| formula | space group | case | functional | remark | result |
|---|---|---|---|---|---|
| AuBi | P6_3/mmc | - | optB88-vdW | - | density of states within about 0.2 eV of the Fermi level 0.426 states/eV per atom |
| CaIrGaSn | Cmc2_1 | under 2 GPa | DFT-HSE06 | - | density of states within about 0.2 eV of the Fermi level 0.366 states/eV per atom |
| Ti2CrRuN4 | P3m1 | lattice parameters set to Mo2CrRuN4 values | DFT-r2SCAN | - | density of states within about 0.2 eV of the Fermi level 0.652 states/eV per atom |
| NiNb2Se6 | C2/m | - | DFT-HSE06 | - | density of states within about 0.2 eV of the Fermi level 0.143 states/eV per atom |
| TiSnTaS6 | R3 | +0.8% biaxial strain in the (0001) plane | rVV10 | - | density of states within about 0.2 eV of the Fermi level 0.226 states/eV per atom; energy relative to the unstrained cell 1.240 meV/atom; mean in-plane stress, positive in tension 1.127 GPa |
| hexagonal close-packed magnesium | - | +2% (0001) biaxial strain | DFT (LDA) | doubtful | density of states within about 0.2 eV of the Fermi level 0.386 states/eV per atom |
| Sc4Ge2N | I4/mmm | - | DFT-HSE06 | - | density of states within about 0.2 eV of the Fermi level 0.629 states/eV per atom |
| In3GaBSb5 | R3m | - | DFT-PBEsol | - | density of states within about 0.2 eV of the Fermi level 0.091 states/eV per atom |
| BaNiS3 | P6_3/mmc | - | DFT-r2SCAN | - | density of states within about 0.2 eV of the Fermi level 0.195 states/eV per atom |
| ScPtCuSn | F-43m | lattice parameters set to ScPtCuGa values | rVV10 | - | density of states within about 0.2 eV of the Fermi level 0.328 states/eV per atom; mean Fermi velocity 4.991 10⁵ m/s |
| Y2AsBi | P4/mmm | - | DFT (LDA) | - | density of states within about 0.2 eV of the Fermi level 0.117 states/eV per atom |
| MgSnBi2 | Pmmn | - | DFT-HSE06 | - | density of states within about 0.2 eV of the Fermi level 0.294 states/eV per atom |